DFT results

transition-state theory on ωB97M-V//r2SCAN+rVV10 run on OH-terminated amorphous SiO2 (4.1 OH nm⁻²), reaction [C4H10O2Si]H* + HfCp(NMe2)3 → [C4H10O2Si]Hf(C5H5)(NMe2)2* + HNMe2 (HfCp(NMe2)3 = (cyclopentadienyl)tris(dimethylamido)hafnium) at a full inhibitor layer of butyltrihydroxysilane (bound by Si(nBu)(OH)3 + H* → SiC4H11O2* + H2O; 2.8 per nm²), less one molecule per cell,, A = 1.45 nm², P = 10 Pa (remark: not checked against measurements; one patch of a glass that a learned potential made; the slab has a lower form; with estimated vibrations) finished: base-10 logarithm of the per-site net rate in s⁻¹ at 150 °C, assuming no competing reactions = 4.1, base-10 logarithm of the per-site net rate in s⁻¹ at 250 °C, assuming no competing reactions = 4.1, base-10 logarithm of the per-site net rate in s⁻¹ at 350 °C, assuming no competing reactions = 4.0